DFT results

Compound, Space group, System, Method, Result
BaCo2S2, I4/mmm, -, DFT-r2SCAN, atomic volume 18 A^3/atom
Fe7O9F3, P1, -, r²SCAN+U, calculated E_gap 2.2 eV
LiAlS2, Pna21, start: r²SCAN, G₀W₀@r²SCAN, minimum direct G0W0 band gap (r2SCAN starting point) 6.31 eV; difference between the direct and fundamental band gaps (G0W0 from r2SCAN) 0.00 eV
CsCl-type MnRh, -, -, DFT-r2SCAN, D_calc 9.38 g cm⁻³; cohesive energy per atom 4.75 eV/atom; electronic density of states at the Fermi level N(EF) 0.812 per eV per atom